Simulation summary

We ran r2SCAN+rVV10 on a vacuum-separated Hf0.5Zr0.5O2 (111) slab containing 10 cation planes and constructed from the non-centrosymmetric orthorhombic structure (space group Pca2_1) (polarization along the c axis, alternating Hf/Zr layers, bare surfaces) (remark: not checked against measurements) and found that its cation layer 7 effective coordination number (layers numbered from the +P face) is 6.6, its cation layer 8 effective coordination number (layers numbered from the +P face) is 6.6, its cation layer 9 effective coordination number (layers numbered from the +P face) is 6.6 and its cation layer 10 effective coordination number (layers numbered from the +P face) is 5.6.